Calculated properties

HSE06 hybrid DFT predicts that Hf substituting for Ti (next to 4 Ir, 4 Rh and 4 Ti) in Ti3IrRh2 in P4/mmm (1 in 12) has a density of states within about 0.4 eV of the Fermi level of 0.731 states/eV per atom.
r2SCAN meta-GGA gives Sc4InSeS2 in P2/m a density of states within about 0.4 eV of the Fermi level of 0.464 states/eV per atom.